First-principles data

crystal	space group	system	experiment	theory	longitudinal sound speed in the polycrystalline material [km s⁻¹]	speed of sound (shear waves, polycrystal) [km s⁻¹]	elastic Debye temperature θ_D [K]
Ir7Ga	Fm-3m, cubic	-	-	rev-vdW-DF2	5.274	2.954	403.5
BaTiSe3	Pm-3m, cubic	-	-	HISS	4.642	2.532	286.5
IrPd3	Pm-3m	on the lattice of IrRh3	-	SOGGA	5.638	2.800	393.0
WNi7	Fm-3m, cubic	-	-	SevenNet-l3i5 (machine-learned potential)	5.572	2.784	415.0
AgTlGeF6	F-43m, cubic	-	-	PET-MAD-S 1.6 (machine-learned potential)	3.400	1.381	181.7
VReFe4	F-43m, cubic	-	-	PET-OMat-S (machine-learned potential)	5.460	2.926	427.4
BaSrHgSn	F-43m, cubic	-	-	LDA	3.066	1.776	184.6
ZnNbF6	Fm-3m, cubic	-	-	PBEsol	6.077	2.923	390.0
Fe3CoPt2	C2/m	-	-	PBEsol	4.964	2.539	364.1
BaSrAgBi	F-43m, cubic	-	-	LDA	3.021	1.685	176.0
ordered MnAl0.5Ga0.5	P4/mmm, tetragonal	-	-	r2SCAN	6.073	3.701	512.2
cubic RbCdCl3	-	-	-	r2SCAN	4.008	2.114	230.6
Y2CoPt	P4/mmm, tetragonal	-	-	PBEsol	4.181	2.124	264.2
cubic double perovskite Pb2CoWO6	-	-	-	PET-OMat-S (machine-learned potential)	4.624	2.248	318.1
TiFe5	F-43m, cubic	-	-	EAM (force field)	6.406	3.421	486.6
HfNi4Li	F-43m, cubic	-	-	SevenNet-l3i5 (machine-learned potential)	5.215	2.441	350.2
MgHfCu4	F-43m, cubic	-	-	PET-OMAD-S (machine-learned potential)	4.711	2.583	356.3
β-Co	-	-	Debye temperature 410 K (cubic); Co (P63/mmc): longitudinal speed of sound 5.88 km/s (293 K), transverse speed of sound 3000 m/s	PET-OMat-S (machine-learned potential)	5.757	3.287	491.0
SmCo3B	Pm-3m, cubic	on the lattice of SmRh3B	-	SevenNet-l3i5 (machine-learned potential)	3.106	1.738	232.1
MnRh2Ga	Fm-3m, cubic	-	-	MACE-MPA-0 (machine-learned potential)	5.513	2.844	393.4
FeGa	Pm-3m, cubic	-	-	PET-OMat-S (machine-learned potential)	5.283	2.554	372.0
NbMnNi2	I4/mmm, tetragonal	on the lattice of MoMnNi2	-	PBEsol	6.545	3.388	497.9
VSi	P2_13, cubic	-	-	PET-OMat-S (machine-learned potential)	7.146	3.555	500.0
ScNi4Zn	F-43m	-	-	SevenNet-l3i5 (machine-learned potential)	5.615	2.700	385.9